Hf6C5 (R-3m), neutral Hf vacancy (site 3 of 3), 33-atom cell / TM / electronic DOS in a window of about ±0.4 eV centered on the Fermi energy: 0.328 states/eV per atom